According to r²SCAN ΔSCF on r²SCAN+rVV10 geometries, a C atom (in CH3; bonded to 3 H, and to O of the surface) of reacted AlMe2(OiPr) (split into C4H10AlO (on Ir and O) and CH3 (on O)) on Ir(111)-(2×2) with 0.25 ML of O in fcc sites (surface coverage 0.98 nm⁻²) (remark: its lab check passed, but had no case like this; other products may be lower) has a core-level C 1s binding energy (from the Fermi level, calibrated to one measured line) of 285.57 eV.